HSE run on ZnInGaO4 [R3m], vanadium (V, which isn't a vacancy) on In's site finished: minimum V–O interatomic distance in charge state +2 = 1.73 angstrom, V displacement from the ideal lattice site, charge state +2 = 0.28 angstrom, minimum V–O interatomic distance in charge state +1 = 1.92 angstrom, V displacement from the ideal lattice site, charge state +1 = 0.03 angstrom, minimum V–O interatomic distance in charge state 0 = 2.05 angstrom, V displacement from the ideal lattice site, charge state 0 = 0.01 angstrom